Computed values

1. K<sub>2</sub>CdNiCl<sub>6</sub> in R-3m: r2SCAN+U+rVV10 principal EFG component V<sub>zz</sub> at the Cd site -1.64 ×10²¹ V/m², EFG asymmetry parameter η at the Cd site 0.04
2. LaYbS3 in Pnma: r2SCAN meta-GGA principal EFG component V<sub>zz</sub> at the La site -11.0 ×10²¹ V/m², EFG asymmetry parameter η at the La site 0.40, La quadrupolar coupling magnitude 54.7 MHz, max. NQR freq. (La) 11.5 MHz
3. HfVNi2Cu2Al2 in P-4m2: r2SCAN meta-GGA principal EFG component V<sub>zz</sub> at the Hf site -3.19 ×10²¹ V/m², EFG asymmetry parameter η at the Hf site 0.09, Hf quadrupolar coupling magnitude 260 MHz, max. NQR freq. (Hf) 55.6 MHz, principal EFG component V<sub>zz</sub> at the V site 1.39 ×10²¹ V/m², EFG asymmetry parameter η at the V site 0.10
4. ZrNb<sub>2</sub>V<sub>9</sub> in R-3m: r2SCAN meta-GGA principal EFG component V<sub>zz</sub> at the Zr site 7.12 ×10²¹ V/m², EFG asymmetry parameter η at the Zr site 0.00, Zr quadrupolar coupling magnitude 30.3 MHz, max. NQR freq. (Zr) 9.09 MHz, principal EFG component V<sub>zz</sub> at the Nb site 3.75 ×10²¹ V/m², EFG asymmetry parameter η at the Nb site 0.00
5. NiGaTeO<sub>6</sub> in P-31c: r2SCAN+U principal EFG component V<sub>zz</sub> at the Ni site 4.89 ×10²¹ V/m², EFG asymmetry parameter η at the Ni site 0.21, Ni quadrupolar coupling magnitude 19.2 MHz, max. NQR freq. (Ni) 9.65 MHz, principal EFG component V<sub>zz</sub> at the Ga site -3.58 ×10²¹ V/m², EFG asymmetry parameter η at the Ga site 0.87
6. C<sub>13</sub>H<sub>11</sub>NO in P-1: r2SCAN+rVV10 principal EFG component V<sub>zz</sub> at the O site -15.3 ×10²¹ V/m², EFG asymmetry parameter η at the O site 0.26, O quadrupolar coupling magnitude 9.46 MHz, max. NQR freq. (O) 2.80 MHz, principal EFG component V<sub>zz</sub> at the N site -7.26 ×10²¹ V/m², EFG asymmetry parameter η at the N site 0.26
7. RbVO<sub>2</sub>(SO<sub>4</sub>)·3H<sub>2</sub>O in P2<sub>1</sub>: r2SCAN meta-GGA principal EFG component V<sub>zz</sub> at the Rb site 3.16 ×10²¹ V/m², EFG asymmetry parameter η at the Rb site 0.62, Rb quadrupolar coupling magnitude 10.2 MHz, max. NQR freq. (Rb) 5.42 MHz, principal EFG component V<sub>zz</sub> at the V site -7.43 ×10²¹ V/m², EFG asymmetry parameter η at the V site 0.94
8. Ti<sub>2</sub>Pt<sub>2</sub>Cu in P4/mbm: r2SCAN meta-GGA principal EFG component V<sub>zz</sub> at the Ti site -3.96 ×10²¹ V/m², EFG asymmetry parameter η at the Ti site 0.98, Ti quadrupolar coupling magnitude 23.6 MHz, max. NQR freq. (Ti) 4.54 MHz, principal EFG component V<sub>zz</sub> at the Cu site 5.20 ×10²¹ V/m², EFG asymmetry parameter η at the Cu site 0.00